{"compound": "monoclinic Ge1 Mo1 O2", "space_group": "No. 12", "method": "LDA", "bulk modulus B0 [GPa]": 171}